We ran PET-MAD-S 1.6 (machine-learned potential) on InGa5AsBi5 (P3m1) and found that its GH is 25.25 GPa, its Hill-averaged Young's modulus is 63.71 GPa, its C11 is 83.05 GPa, its C12 is 28.45 GPa, its C13 is 22.04 GPa and its C33 is 89.52 GPa.
When SnCu2RhSc4 (R-3m) is calculated with PET-OMat-S (machine-learned potential), the GH is 34.19 GPa, the Hill-averaged Young's modulus is 90.96 GPa, the C11 is 141.5 GPa, the C12 is 76.25 GPa, the C13 is 54.60 GPa and the C33 is 149.4 GPa.
When C2H8Cl2N4S2Zn (P-1) is calculated with MACE-MPA-0+D3(BJ) (machine-learned potential), the GH is 4.75 GPa, the Hill-averaged Young's modulus is 12.74 GPa and the Hill-averaged Poisson ratio is 0.341.
When Pb2AgLiS3 (Cm) is calculated with PET-MAD-S 1.6 (machine-learned potential), the GH is 14.35 GPa, the Hill-averaged Young's modulus is 36.81 GPa, the Hill-averaged Poisson ratio is 0.282, the longitudinal acoustic velocity (polycrystalline average) is 2.787 km s⁻¹, the aggregate shear-wave velocity VS is 1.534 km s⁻¹ and the elastic Debye temperature θD is 175.7 K.